Simulation summary

With derived from HSE06, and from the study of self-trapping (r²SCAN, with the carrier's self-interaction removed), with any spin-orbit correction, we obtain for K3Zn2(OH)2F5 [C2] a theoretical band gap (including any spin-orbit correction) minus the self-trapped hole level depth of 2.60 eV.